Simulation summary

With r2SCAN meta-GGA, we obtain for hexagonal Ag2 Au1 Ba3 Bi3 [P$\bar{6}$2m] (spin-restricted) a density of 8.03 g/cm³, a cohesive energy of 3.30 eV/atom and a states at Fermi level of 0.02 per eV per atom. Calculations on orthorhombic Be1 F3 K1 [P2$_1$2$_1$2$_1$] with DFT (PBE) yield a density of 2.22 g/cm³, an energy above competing phases of -12 meV/atom and a cohesive energy of 4.76 eV/atom. Calculations on monoclinic Bi1 Cs1 O7 P2 [Cm] with r2SCAN meta-GGA yield a density of 4.38 g/cm³, an energy above competing phases of 52 meV/atom and a cohesive energy of 4.89 eV/atom. With r2SCAN meta-GGA, we obtain for VTcB [Cmcm] a density of 8.20 g/cm³, a cohesive energy of 6.30 eV/atom and a states at Fermi level of 0.655 per eV per atom. With DFT (PBE), we obtain for CrSBr [I41md] a density of 4.12 g/cm³, an energy above competing phases of 58 meV/atom and a cohesive energy of 3.57 eV/atom. Experimentally, CrSBr (Pmmn) has a density of 4.148 g/cm³ (single crystal, 100 K, single-crystal XRD). With r2SCAN meta-GGA, we obtain for orthorhombic Cr3 In1 S4 Se2 [Imm2] a density of 4.53 g/cm³, an energy above competing phases of 4 meV/atom and a cohesive energy of 3.91 eV/atom. Calculations on chalcopyrite ZnGeSb$_2$ [I$\bar{4}$2d] with r2SCAN meta-GGA yield a density of 5.57 g/cm³, an energy above competing phases of 17 meV/atom and a cohesive energy of 2.67 eV/atom. With r2SCAN meta-GGA, we obtain for monoclinic Na1 Nb3 O6 [C2/m] a density of 4.74 g/cm³, an energy above competing phases of 241 meV/atom and a cohesive energy of 6.21 eV/atom.